Compound	Symmetry	System	Theory	Remark	Result
molybdenum	Im3̄m	unsupported 1.42-nm-thick nanosheet with (100) faces, made, 9 monolayers	RPBE on rescaled r2SCAN geometries	-	N(EF) 0.929 states/(eV atom)
elemental rhodium	Fm3̄m	unsupported 0.66-nm-thick nanosheet with (111) faces, made, slab of 3 atomic layers, ordered F adlayer (8 atoms/nm²) on the top surface	r2SCAN	-	density of states at the Fermi energy per conductor atom 1.38 states/(eV atom)
dinickel silicide	Pnma	O atoms dispersed at random in the lattice interstices, 12.0 defects per 100 lattice sites	LDA on PBEsol geometries	a cell changed shape, which a film might not allow; not fully relaxed	N(EF) 0.39 states/(eV atom)
IrAl	Pm-3m	free-standing 0.57 nm diameter [111] nanowire, 10 atoms per repeat, as Al5Ir5	RPBE on rescaled r2SCAN geometries	-	Fermi-level density of states D(EF) after broadening (EF lying in the energy gap) 0.442 states/(eV atom)
Al3Sc	Pm-3m	randomly placed interstitial C atoms, 2.9 per 100 lattice sites	PBEsol	-	N(EF) 0.33 states/(eV atom)
zirconium(III) nitride	Fm3̄m	free-standing [110] nanowire (d = 0.61 nm), 8 atoms per unit cell, composition Zr₄N₄	PBEsol on rescaled r2SCAN geometries	-	Fermi-level density of states D(EF) after broadening (EF lying in the energy gap) 0.0802 states/(eV atom)
vanadium disilicide	P6₂22	vacancies created by randomly removing V atoms, 12.2 defects per 100 lattice sites, i.e. 37% of the V sublattice	r2SCAN on PBEsol geometries	-	N(EF) 0.41 states/(eV atom)
iridium	Fm3̄m	N atoms dispersed at random in the lattice interstices, 2.9 defects per 100 lattice sites	PBEsol	-	N(EF) 0.90 states/(eV atom)
nickel monoaluminide	Pm3̄m	unsupported 0.4-nm-thick nanosheet with (110) faces, made, 2 monolayers	r2SCAN	-	N(EF) 0.724 states/(eV atom)
RuAl	Pm-3m	free-standing 0.78 nm thick (111) film, 9 atomic layers, both faces Al-terminated, with 6.5 Cl atoms/nm² adsorbed in an ordered layer on the top face	r2SCAN	-	density of states at the Fermi energy per conductor atom 0.493 states/(eV atom)
tantalum(IV) carbide	Fm3̄m	randomly located tantalum vacancy defects (V_Ta), 5.8 defects per 100 lattice sites, i.e. 12% of the Ta sublattice	PBEsol	some light atoms bonded to each other	N(EF) 0.27 states/(eV atom)
MoP	P-6m2	free-standing 0.63 nm diameter [10-10] nanowire, 12 atoms per repeat, as Mo6P6	PBEsol + non-self-consistent spin-orbit coupling on rescaled r2SCAN geometries	partly reconstructed from the ideal cut	Fermi-level density of states D(EF) after broadening (EF lying in the energy gap) 0.372 states/(eV atom)